Compound, System, Method, "Length of the F–Al bond formed in the reaction, in the product geometry [Å]", "Length of the C–O bond formed in the reaction, in the product geometry [Å]"
adsorbate-free α-Al2O3(0001), "ligand transfer O* + COF2 → O-COF* + F*, which hands F to a top Al atom (originally bonded to 3 O), cell area 1.37 nm²", r²SCAN+rVV10, 1.67, 1.27